Computed values

Within AK13, N on the O site (site 3 of 3) in triclinic K$_{2}$LiBO$_{3}$ in #1 (1 in every 18 substituted) is found to have a net spin magnetic moment per cell of 0.999 μ_B and a largest on-site spin moment of 0.576 μ_B.
Within GGA-PBEsol, Si substituting for Ni in NiAl3 in Pnma (1 in 8) (remark: doubtful) is found to have a substitutional energy of 2.31 eV.
Within DFT-LDA, Au substituting for In in Ag9ZnIn2 in P4/mmm (1 in 4) is found to have an electronic density of states near the Fermi level (within about 0.4 eV) of 0.285 states/eV per atom.
Within DFT-LDA, cubic LiTl in #221 is found to have an electronic density of states near the Fermi level (within about 0.2 eV) of 0.348 states/eV per atom and a mean Fermi velocity ⟨v$_{F}$⟩ of 12.94 10⁵ m/s.